Crystal & Symmetry & System & Method & Remark & Result \\
\hline
Hg2SiGeO6 & R-3, no. 148 & - & DFT-PBEsol & - & hole effective mass (harmonic mean over directions) 2.073 mₑ; Hill-averaged shear modulus G_H 101.5 GPa; Hill-averaged Young's modulus 262.4 GPa; frequency of the highest optical mode at Γ in the computed cell 717.6 cm-1; median optical excitation energy 7.790 eV; alloy formation enthalpy from the R-3c parent compounds HgGeO3 and HgSiO3 -0.731 meV per atom \\
SrAu2P & I-4m2 & - & DFT-PBEsol & - & formation energy -0.66 eV atom⁻¹ \\
Hf2NiZnN & P4/nmm, no. 129 & (100) surface plane, 13.6 Å thick & MACE-MPA-0 (machine-learned potential) & - & surface formation energy 1.40 J m-2 \\
TaVFe & P4/nbm, no. 125 & - & DFT-HSE06 & - & calculated band gap 0.00 eV \\
Cs2RuO2Cl4 & I4/mmm, no. 139 & - & r²SCAN+rVV10 & - & formation energy -1.51 eV atom⁻¹ \\
Rh2BiPS2 & P21, no. 4 & - & MACE-MPA-0+D3(BJ) (machine-learned potential) & - & volume per atom 17.3 Å³ per atom \\
CoPtNi3Al3 & Pm, no. 6 & neutral Vac_Al (site 2 of 3), 24-site supercell & OFR2 & - & DOS near E_F (about ±0.4 eV) 0.736 states/eV per atom \\
alpha-WO3 & P4/ncc, no. 130 & Pd_W, 1-in-8 replacement & AM05 & - & net spin magnetization integrated over the cell 2 μ_B; maximum local spin moment 0.710 μ_B \\
CaLaInGa & F-43m, no. 216 & (110) surface plane, 8.0 Å thick & vdW-DF & doubtful: it includes the strain energy of another functional's geometry & surface formation energy 0.73 J m-2 \\
NiSi & Pmmn, no. 59 & Al_Ni, 1-in-16 replacement & DFT-r2SCAN & - & DOS near E_F (about ±0.4 eV) 0.332 states/eV per atom \\
HfTiSi2O8 & Immm, no. 71 & (001) surface plane, 9.6 Å thick & DFT-HSE06 & - & average distance from each atom to its closest neighbor 1.819 Å; film thickness t from the outermost nuclear positions 8.846 Å; smallest interatomic separation 1.712 Å \\
Tl2PbHfS4 & C2/c, no. 15 & neutral Vac_Tl, supercell size: 32 atoms, reference: pure elements & MACE-MPA-0 (machine-learned potential) & - & formation energy E_f 0.61 eV \\
CoSn2 & I4/mcm, no. 140 & (100) surface plane, 9.4 Å thick & GAM & - & E_vac − E_F 4.09 eV \\
V4Pt5Au & P4/mmm, no. 123 & - & DFT-PBEsol & without LO-TO splitting & highest phonon wavenumber at q = 0 (without LO–TO splitting) 316 cm-1 \\
TiNi2Al5 & I4/mmm, no. 139 & - & DFT-PBEsol & - & volume per atom 13.6 Å³ per atom \\
TiNi2Ga & P4/mmm, no. 123 & (110) surface plane, 4.3 Å thick & DFT-r2SCAN & - & DOS near E_F (about ±0.2 eV) 0.663 states/eV per atom \\
RbBe2F5 & C2, no. 5 & neutral Vac_Be, supercell size: 32 atoms, reference: pure elements & r²SCAN+rVV10 & - & formation energy E_f 12.10 eV \\
MoCr4 & I4/m, no. 87 & (100) surface plane, 9.7 Å thick & r²SCAN+rVV10 & - & E_vac − E_F 4.46 eV \\
Zr6CoSi2 & P31m, no. 157 & neutral O_i, supercell size: 27 atoms, reference: pure elements & OFR2 & doubtful: it includes the strain energy of another functional's geometry & formation energy E_f -4.12 eV \\
Co4Pt3Pd2Ni & P4/mmm, no. 123 & (110) surface plane, 3.8 Å thick & DFT-r2SCAN & - & surface formation energy 2.02 J m-2 \\
NiRe2O8 & P-3m1 & sheet, 1 layer & HISS & - & conduction-band effective mass 5.19 mₑ \\
Ba2NiN2 & I4/mmm & - & r²SCAN+rVV10 & - & magnetic moment 0.40 μ_B/atom \\
TaMo4Si3 & C2/c, no. 15 & neutral Vac_Ta, supercell size: 32 atoms, reference: pure elements & DFT-r2SCAN & - & formation energy E_f 1.47 eV \\
In5AlAs3Sb3 & Amm2, no. 38 & (010) surface plane, 8.6 Å thick & DFT-HSE06 & - & E_vac − E_F 4.36 eV \\
Sr4HgPb2 & R-3m, no. 166 & - & DFT-PBEsol & - & lowest optical-branch frequency at the BZ center (negative for an imaginary mode) 36.91 cm-1 \\
Mn3Fe2Co & Cmm2, no. 35 & (010) surface plane, 3.9 Å thick & DFT-HSE06 & - & calculated band gap 0.00 eV \\
YTaAl & P4/nmm, no. 129 & - & DFT-PBEsol & - & DOS near E_F (about ±0.4 eV) 0.929 states/eV per atom \\
Mn2GeI6 & P-31m & sheet, 2 layers & DFT (LDA) & not the ground state & IP 5.51 eV \\
GeCr2VSe2S4 & P1, no. 1 & - & MACE-MPA-0 (machine-learned potential) & - & volume per atom 18.9 Å³ per atom \\
FeCoPt2 & Cm, no. 8 & (010) surface plane, 6.7 Å thick & DFT-r2SCAN & doubtful: it includes the strain energy of another functional's geometry & surface formation energy 2.07 J m-2 \\
RhZn2Ga & P21/m & (010) surface, 4.1 Å film & PET-OMAD-S (machine-learned potential) & - & surface formation energy 1.28 J m-2 \\
AgAl5 & P-3m1, no. 164 & - & DFT-PBEsol & - & bulk modulus 89 GPa \\